Calculated properties

hydroxylated (-111) surface of monoclinic HfO2 with 2.3 terminal and 2.3 bridging OH groups per nm², surface O atom (bonded to Hf, and to Si of the adsorbate; accepting an H bond from O; level with the adsorbate-free surface's top heavy atom) beside the adsorbed product of the step O-H* + SiMe2(NMe2)2 → O-SiMe2(NMe2)* + HNMe2, at a coverage of 0.76/nm²
functional: PBEsol ΔSCF on r²SCAN+rVV10 geometries
remark: its lab check passed, but had no case like this; the product may have lower forms
oxygen 1s ionisation energy referred to the adsorbate-free surface's vacuum level after calibration against a single measured line: 535.56 eV
binding energy offset of the oxygen 1s photoemission peak from the substrate's own peak: 0.21 eV

amorphous Al2O3 surface at a coverage of 7.2 OH per nm², O atom (bonded to C, and to Al of the surface) of intact adsorbed tBuCOOH, at a coverage of 0.90/nm²
functional: HSE06 ΔSCF on r²SCAN+rVV10 geometries
remark: one small patch, and a learned potential made the glass; the surface is metastable, as it has a lower form
oxygen 1s ionisation energy referred to the adsorbate-free surface's vacuum level after calibration against a single measured line: 538.33 eV
binding energy offset of the oxygen 1s photoemission peak from the substrate's own peak: 2.34 eV